First-principles data

rVV10 predicts that monoclinic C$_2$H$_3$AgClN (space group P2$_1$/m) (P = 6 GPa) has a calculated smallest direct gap of 2.783 eV.